DFT results

Compound & Case & Functional & Remark & Result \\
\hline
isolated F⁰–Sb⁰ atom pair & lowest electronic state found, head-on collision, by centre-of-mass energy & scalar-relativistic PBE0 & not checked against measurements & distance of closest approach at 1 eV 1.482 Å; distance of closest approach at 3 eV 1.433 Å; distance of closest approach at 10 eV 1.321 Å; distance of closest approach at 30 eV 1.162 Å; distance of closest approach at 100 eV 0.941 Å; distance of closest approach at 300 eV 0.704 Å \\
isolated Pd⁰–Ta⁰ atom pair & lowest electronic state found, head-on collision, by centre-of-mass energy & scalar-relativistic ωB97M-V & not checked against measurements & distance of closest approach at 300 eV 0.949 Å; distance of closest approach at 1000 eV 0.721 Å; distance of closest approach at 3000 eV 0.532 Å \\
an isolated pair of neutral F and Fe atoms & lowest electronic state found, head-on collision, by centre-of-mass energy & scalar-relativistic PBE0 & not checked against measurements & distance of closest approach at 1000 eV 0.3916 Å; distance of closest approach at 3000 eV 0.2454 Å \\
an isolated pair of neutral Sn and Xe atoms & lowest electronic state found, head-on collision, by centre-of-mass energy & scalar-relativistic ωB97M-V & not checked against measurements & distance of closest approach at 1000 eV 0.743 Å; distance of closest approach at 3000 eV 0.533 Å \\